First-principles data

compound	case	theory	remark	calculated doped-minus-undoped band gap difference using the host-like band edges [eV]
3C-SiC crystal (F-43m) with 3.0×10²¹ boron atoms per cubic centimeter incorporated on 6.25% of its silicon sites	without spin-orbit coupling, periodic arrangement of neutral dopant atoms, undoped bulk r2SCAN cell dimensions	TASK on r²SCAN geometries	the same calculation in HSE06 missed its lab check	-0.009